First-principles data

bare Cu(111) versus methylated amorphous SiO2 (a model of SiOCH), with 2.8 Si-CH3 and 1.4 OH per nm², initial uptake of RuO4 after the inhibitor 1-hexyne (100 Pa; a full layer wherever it stays), under 10 Pa of precursor | transition-state theory on r2SCAN+rVV10 (no better than guessing on published processes) (remark: this method missed its lab check on sticking probabilities; first steps on ideal surfaces, not a film's selectivity; one patch of a glass that a learned potential made; the slab may have a lower form; this approach missed its lab check on selectivity; uptake on Cu(111) is rough; uptake on SiOCH may be too low) | log10 of the uptake rate on Cu(111) over that on SiOCH (250 °C): 7.0 | log10 of the uptake rate on Cu(111) over that on SiOCH (350 °C): 6.0